Calculated properties

Calculations on Al(CH3CH(CH3)O)I2* → Al(CH3CH(CH3)O)I* + I* on the Al-terminated Al3Ti(110) surface with rev-vdW-DF2 (remark: this method puts whole depositions too far uphill) yield an energy change of the surface reaction, each species adsorbed on its own of 0.18 eV.

With optB88-vdW//rev-vdW-DF2, we obtain for the loss of one Cl atom from adsorbed BHCl to the Mo(110) surface, leaving BH* and Cl* (remark: not checked against measurements) an energy change of the surface reaction, each species adsorbed on its own of -0.81 eV.

With RPBE//rev-vdW-DF2, we obtain for the loss of one H atom from adsorbed CHCHCHCHCHO to the Cu(111) surface, leaving CHCHCCHCHO* and H* (remark: not checked against measurements) an energy change of the surface reaction, each species adsorbed on its own of 0.47 eV.

Calculations on the reaction Ru(cyclo[CCHCHCHCH])* → Ru* + cyclo[CCHCHCHCH]* on Ru/Si-terminated CsCl-type RuSi(110) with rev-vdW-DF2 (remark: this method puts whole depositions too far uphill) yield an energy change of the surface reaction, each species adsorbed on its own of 1.29 eV.

With optB88-vdW//r2SCAN+rVV10, we obtain for the reaction O-H* + Ru(EtCp)2 → O-Ru(EtCp)* + EtCpH (Ru(EtCp)2 = bis(ethylcyclopentadienyl)ruthenium) at a full inhibitor layer of trimethoxy(propyl)silane (bound by Si(nPr)(OMe)3 + H* → SiC5H13O2* + CH4O; 2.5 per nm²), less one molecule per cell, on amorphous HfO2 with 6.7 OH per nm² (1.19 nm² cell) (remark: not checked against measurements; a surface atom is drawn up, over an unknown barrier; one patch of a glass that a learned potential made) a ΔE_r for forming the adsorbed products from the non-interacting reactants of 1.11 eV.

With r2SCAN+rVV10, we obtain for the reaction MoCl5 → MoCl4* + Cl* at a full inhibitor layer of 1,3-diisopropylimidazol-2-ylidene (bound by IiPr → C9H15N2* + ½ H2; 1.3 per nm²) on clean (110) surface of tungsten (1.48 nm² supercell) (remark: not checked against measurements; other bonds change too; the inhibitors move aside, over an unknown barrier) a ΔE_r for forming the adsorbed products from the non-interacting reactants of -6.72 eV.

Calculations on the reaction Hf(NEtMe)4 → C12H31HfN4* + H* (by C-H scission; Hf(NEtMe)4 = tetrakis(ethylmethylamido)hafnium) on bare Ru(0001) (1.01 nm² cell) with r2SCAN+rVV10 (remark: not checked against measurements) yield a ΔE_r for forming the adsorbed products from the non-interacting reactants of -4.43 eV.

With RPBE//rev-vdW-DF2, we obtain for the reaction CoCp(CO)* → Co(CO)* + (Cp)* on Si-terminated CoSi2(111) (remark: this method puts whole depositions too far uphill) an energy change of the surface reaction, each species adsorbed on its own of -0.45 eV.

With r2SCAN+rVV10//rev-vdW-DF2, we obtain for the reaction MoNCl2* → MoNCl* + Cl* on Mo/N-terminated β-Mo2N(001) (remark: this method puts whole depositions too far uphill) an energy change of the surface reaction, each species adsorbed on its own of -0.24 eV.

With optB88-vdW//r2SCAN+rVV10, we obtain for the reaction OctPO3H2 → C8H18O3P* + H* (by O-H scission, opening one of the surface's Si-O bonds; OctPO3H2 = octylphosphonic acid) on methyl-terminated amorphous SiO2 with residual OH (2.8 Si-CH3 and 1.4 OH per nm²), a model of SiOCH (2.90 nm² supercell) (remark: not checked against measurements; one patch of a glass that a learned potential made; the slab may have a lower form) a ΔE_r for forming the adsorbed products from the non-interacting reactants, with the surface annealed of -0.56 eV.

Calculations on Br loss from MoO2Br* to give MoO2* and Br* on the Si-terminated (10-11) facet of hexagonal-phase MoSi2 with RPBE//rev-vdW-DF2 (remark: this method puts whole depositions too far uphill; the surface itself rearranges) yield an energy change of the surface reaction, each species adsorbed on its own of 0.13 eV.

With HSE06-D3(BJ)//r2SCAN+rVV10, we obtain for the reaction BH2* → BH* + H* (decomposition of an adsorbed fragment; the group's H moves to a surface Si atom that is three or more bonds from its site, and its B atom bonds to a surface Si atom that is two bonds from its site) at the two atoms of one dimer (Si-BH2 and Si-H) on otherwise clean Si(001)-2×1, strained by +3.0% in its plane (2.51 nm² cell) (remark: not checked against measurements; a bare dimer is flat rather than buckled in some state; its electronic state is in doubt; on this stretched face a flat dimer may be lower; the surface rearranged as it relaxed) a reaction energy, E(products) − E(reactants) of -0.55 eV.